Computed values

formula, space group, theory, total m_s (with SOC) [μB per formula unit]
intermetallic La7Pt2Au2, Imm2, r2SCAN, 0.94